Simulation summary

| Formula | Symmetry | System | Method | Remark | Result |
|---|---|---|---|---|---|
| MgSc2Zn | P4/mmm | - | PET-OMAD-S (machine-learned potential) | - | volume per atom 20 Å³/atom |
| SrCaGaSi | Amm2, no. 38 | point defect Sc<sub>Ca</sub>, 1 in 7 | r2SCAN+SOC | doubtful: it includes the strain energy of another functional's geometry | substitution energy E<sub>sub</sub> 0.2 eV |
| SrLaPd<sub>2</sub>As<sub>2</sub> | Imm2, no. 44 | - | SevenNet-0 (machine-learned potential) | - | polycrystalline shear wave velocity 1.841 km s⁻¹; θ<sub>D</sub> from elastic constants 215.8 K |
| VSn<sub>3</sub>S<sub>4</sub>Te<sub>4</sub> | P3m1, no. 156 | point defect Sb<sub>S</sub> (site 4 of 4), 1 in 12 | BEEF-vdW | doubtful: it includes the strain energy of another functional's geometry | substitution energy E<sub>sub</sub> 1.2 eV |
| Na<sub>5</sub>BrI<sub>4</sub> | I4/mmm, no. 139 | point defect Se<sub>I</sub> (site 2 of 2), 1 in 12 | r2SCAN+D4 | - | net μ<sub>spin</sub> per cell 1 μ_B; maximum local spin moment 0.702 μ_B |
| Cd<sub>2</sub>SnS<sub>2</sub>Se | P3m1, no. 156 | neutral point defect Se<sub>S</sub> (next to 6 Cd), 24-atom cell, from the pure elements | rev-vdW-DF2 | - | E<sub>form</sub> 0.3 eV |
| PdNi<sub>4</sub>Cu<sub>3</sub> | P2/c, no. 13 | - | GGA-PBEsol | - | electronic DOS in a window of about ±0.4 eV centered on the Fermi energy 1.230 states/eV per atom; maximum local spin moment 0.477 μ_B |
| HfMoO<sub>5</sub> | Pm, no. 6 | - | PET-MAD-S 1.6 (machine-learned potential) | - | maximum zone-centre vibrational frequency of the computational cell 1017 1/cm |
| CaPt<sub>3</sub>Cu<sub>2</sub> | P6/mmm, no. 191 | neutral point defect V<sub>Cu</sub>, 36-atom cell | HSE | - | electronic DOS in a window of about ±0.4 eV centered on the Fermi energy 0.333 states/eV per atom |
| Ta<sub>3</sub>WS<sub>6</sub>Te<sub>2</sub> | P1, no. 1 | point defect P<sub>S</sub> (next to 2 Ta and 1 W), 1 in 24 | rVV10 | - | a 3.371 Å; cell length b 5.907 Å; cell length c 13.53 Å; mean distance between the dopant and its 3 nearest neighbours 2.478 Å; atomic volume change ΔΩ/Ω<sub>0</sub> -0.336 % |
| Ca<sub>4</sub>Bi<sub>2</sub>O | I4/mmm, no. 139 | neutral point defect V<sub>Ca</sub> (10-fold site), 35-atom cell, from the pure elements | HSE | doubtful: it includes the strain energy of another functional's geometry | E<sub>form</sub> 4.1 eV |
| YAuAgAl | F-43m, no. 216 | - | PET-OMAD-S (machine-learned potential) | without LO-TO splitting | top zone-centre optical mode 199 1/cm |